Computed values

crystal & space group & case & method & remark & result \\
\hline
Na3InI2Cl4 & P-1 & +3% biaxial strain in the (001) plane, other dimensions held & r2SCAN meta-GGA & without LO-TO splitting & highest zone-center phonon frequency 215 cm⁻¹ \\
Zr2Hf3Ir & R-3m & - & SevenNet-l3i5 (machine-learned potential) & - & formation energy -0.28 eV per atom \\
MgSnZn2Te4 & I-4 & - & PET-OMAD-S (machine-learned potential) & - & formation energy -0.35 eV per atom \\
LaCu2Ag3 & P6/mmm & - & HSE03+SOC & - & calculated band gap 0.00 eV \\